First-principles data

MACE-MPA-0 (machine-learned potential) predicts that aluminum incorporated on the gallium sublattice (AlGa) (site 5 of 7) in Ga$_{7}$P$_{3}$As$_{3}$Sb (space group R3m) (site fraction 1/21) has a substitution energy of -0.34 eV.
optPBE-vdW predicts that a neutral Ir vacancy in Sc3Ir2Sn (space group P4/mmm) (24-atom cell) has a N(E) within ~0.4 eV of E$_{F}$ of 0.618 states/eV per atom.
r2SCAN meta-GGA gives AuCuSi(110) surface (space group F$\bar{4}$3m) (6.1-Å-thick slab) a N(E) within ~0.2 eV of E$_{F}$ of 0.384 states/eV per atom.
r2SCAN meta-GGA gives the (10-10) surface of CrNi5 (space group P-62m) (11.0 Å film) (remark: doubtful) a work function Φ of 4.25 eV.
vdW-DF3-opt1 gives Si substituting for Ga in GaAl2C (space group P63/mmc) (5.56% Si) a N(E) within ~0.4 eV of E$_{F}$ of 0.242 states/eV per atom.
HSE03 gives CsK$_{2}$AsO$_{4}$(100) surface (space group I$\bar{4}$2m) (9.6-Å-thick slab) an electron affinity χ of 1.96 eV.
DFT-LDA gives a sheet of As2Te3 an electron affinity χ of 4.53 eV.
SevenNet-0 (machine-learned potential) gives ordered CsRu$_{2}$As$_{0.5}$P$_{1.5}$ (space group Amm2) a G$_{Hill}$ of 17.94 GPa, a Young's modulus (Voigt–Reuss–Hill average) of 47.59 GPa, a maximum zone-centre phonon frequency ω$_{max}$ of the modelled cell of 332.7 cm-1, an energy of mixing ΔE$_{mix}$ (reference states: CsRu$_{2}$As$_{2}$ and CsRu$_{2}$P$_{2}$, both in space group I4/mmm) of 4.656 meV atom⁻¹, a Poisson's ratio (Voigt–Reuss–Hill average) of 0.327 and a polycrystalline longitudinal sound velocity of 3.443 km/s.